Calculated properties

amorphous SiO2 with 4.1 Si-CH3 per nm², C atom (in a molecule with no bond to the surface; bonded to 3 H and N; one of 8 alike) of intact adsorbed Sn(NMe2)4, coverage 0.69 per nm² / HSE06 ΔSCF on r2SCAN+rVV10 geometries (remark: not checked against measurements; one small patch, and a learned potential made the glass) / core-level C 1s binding-energy shift (relative to C bonded to 3 H and N in gaseous Sn(NMe2)4): -0.56 eV